Calculated properties

transition-state theory on rev-vdW-DF2//r2SCAN+rVV10 predicts that the reaction Ru(tmm)(CO)3 → Ru(tmm)(CO)2* + CO (Ru(tmm)(CO)3 = tricarbonyl(trimethylenemethane)ruthenium) at a full inhibitor layer of acetic acid (bound by AcOH + OH* → C2H3O2* + H2O; 6.7 per nm²), less one molecule per cell, on a-HfO2 with an OH site density of 6.7 sites/nm² (in-plane cell area 1.19 nm², pressure of the gas 10 Pa) (remark: not checked against measurements; a surface atom is drawn up, over an unknown barrier; from a constrained structure, not a true saddle; one patch of a glass that a learned potential made; the final products' energy is unknown; with estimated vibrations) has a log10 of the net rate per site in s⁻¹, ignoring competing reactions (150 °C) of -51.8, a log10 of the net rate per site in s⁻¹, ignoring competing reactions (250 °C) of -42.0 and a log10 of the net rate per site in s⁻¹, ignoring competing reactions (350 °C) of -35.3.
transition-state theory on optB88-vdW//r2SCAN+rVV10 predicts that the reaction CH3O3S* + H2 → MeSO3H + H* at a full inhibitor layer of methanesulfonic acid (bound by MeSO3H + OH* → CH3SO3* + H2O; 3.4 per nm²) on a-SiO2 with an OH site density of 4.1 sites/nm² (in-plane cell area 1.45 nm², pressure of the gas 10 Pa) (remark: r2SCAN+rVV10 missed its lab check on layers' densities and losses; one patch of a glass that a learned potential made; the loss may only thin the layer; the slab has a lower form) has a log10 of the net rate per site in s⁻¹, ignoring competing reactions (150 °C) of -18.8, a log10 of the net rate per site in s⁻¹, ignoring competing reactions (250 °C) of -14.8, a log10 of the net rate per site in s⁻¹, ignoring competing reactions (350 °C) of -12.1 and a log10 of the net rate per site in s⁻¹, ignoring competing reactions (450 °C) of -10.1.
transition-state theory on r2SCAN+rVV10 gives the reaction HfI4 → HfI3* + I* at a full inhibitor layer of pyridine (bound by pyridine → pyridine*; 2.5 per nm²) on clean Ru(0001) surface (in-plane cell area 1.57 nm², pressure of the gas 10 Pa) (remark: not checked against measurements; from a constrained structure, not a true saddle; the inhibitors move aside, over an unknown barrier; the product can fall back, so it assumes a further step that takes 1 s; with estimated vibrations) a log10 of the net rate per site in s⁻¹, ignoring competing reactions (150 °C) of 4.0, a log10 of the net rate per site in s⁻¹, ignoring competing reactions (250 °C) of 2.0 and a log10 of the net rate per site in s⁻¹, ignoring competing reactions (350 °C) of -0.6.
transition-state theory on r2SCAN+rVV10 predicts that the reaction [CH3O3S]* + Mo(CO)6 → [CH3O3S]Mo(CO)5* + CO at a full inhibitor layer of methanesulfonic acid (bound by MeSO3H → CH3SO3* + ½ H2; 6.1 per nm²), less one molecule per cell, on clean W(110) surface (in-plane cell area 1.48 nm², pressure of the gas 10 Pa) (remark: not checked against measurements; with estimated vibrations) has a log10 of the net rate per site in s⁻¹, ignoring competing reactions (150 °C) of -13.6, a log10 of the net rate per site in s⁻¹, ignoring competing reactions (250 °C) of -11.5 and a log10 of the net rate per site in s⁻¹, ignoring competing reactions (350 °C) of -10.0.
transition-state theory on optB88-vdW//r2SCAN+rVV10 gives the reaction O-H* + Mo(PhEt)2 → O-Mo(PhEt)(PhEt·H)* (Mo(PhEt)2 = bis(ethylbenzene)molybdenum) at a full inhibitor layer of bis(dimethylamino)dimethylsilane (bound by SiMe2(NMe2)2 + H* → SiC4H12N* + C2H7N; 1.8 per nm²) on a-Al2O3 with an OH site density of 7.2 sites/nm² (in-plane cell area 1.11 nm², pressure of the gas 10 Pa) (remark: not checked against measurements; a spectator ligand has slipped on or left its metal; an unconfirmed saddle; crowded by its periodic images; one patch of a glass that a learned potential made; the product can fall back, so it assumes a further step that takes 1 s; the slab has a lower form; with estimated vibrations) a log10 of the net rate per site in s⁻¹, ignoring competing reactions (150 °C) of -26.9, a log10 of the net rate per site in s⁻¹, ignoring competing reactions (250 °C) of -24.0 and a log10 of the net rate per site in s⁻¹, ignoring competing reactions (350 °C) of -22.8.
transition-state theory on HSE06-D3(BJ)//r2SCAN+rVV10 gives the reaction O-H* + butanal → O-(butanal·H)* on a-TiO2 with an OH site density of 4.1 sites/nm² (in-plane cell area 1.46 nm², pressure of the gas 10 Pa) (remark: r2SCAN+rVV10 missed its lab check on sticking probabilities; one patch of a glass that a learned potential made; the product can fall back, so it assumes a further step that takes 1 s) a log10 of the net rate per site in s⁻¹, ignoring competing reactions (150 °C) of -3.7, a log10 of the net rate per site in s⁻¹, ignoring competing reactions (250 °C) of -5.5, a log10 of the net rate per site in s⁻¹, ignoring competing reactions (350 °C) of -6.9 and a log10 of the net rate per site in s⁻¹, ignoring competing reactions (450 °C) of -7.9.
transition-state theory on optB88-vdW//r2SCAN+rVV10 gives the reaction Ru(tmm)(CO)3 → Ru(tmm)(CO)2* + CO* (Ru(tmm)(CO)3 = tricarbonyl(trimethylenemethane)ruthenium) at a full inhibitor layer of benzotriazole (bound by benzotriazole → C6H4N3* + ½ H2; 4.7 per nm²) on clean Cu(111) surface (in-plane cell area 1.48 nm², pressure of the gas 10 Pa) (remark: not checked against measurements; a surface atom is drawn up, over an unknown barrier; from a constrained structure, not a true saddle; the final products' energy is unknown; with estimated vibrations) a log10 of the net rate per site in s⁻¹, ignoring competing reactions (150 °C) of -26.9, a log10 of the net rate per site in s⁻¹, ignoring competing reactions (250 °C) of -21.9 and a log10 of the net rate per site in s⁻¹, ignoring competing reactions (350 °C) of -18.5.
transition-state theory on optB88-vdW//r2SCAN+rVV10 gives the reaction [C6H5N]H* + WF6 → [C6H5N]WF5* + HF at a full inhibitor layer of aniline (bound by aniline → C6H6N* + ½ H2; 4.5 per nm²), less one molecule per cell, on clean TiN(100) (in-plane cell area 1.78 nm², pressure of the gas 10 Pa) (remark: not checked against measurements; from a constrained structure, not a true saddle; the adsorbed precursor is ionized, so this holds only at about one per cell; the top may be a constrained point on the way into the layer; with estimated vibrations) a log10 of the net rate per site in s⁻¹, ignoring competing reactions (250 °C) of 2.6, a log10 of the net rate per site in s⁻¹, ignoring competing reactions (400 °C) of 1.8 and a log10 of the net rate per site in s⁻¹, ignoring competing reactions (550 °C) of 1.4.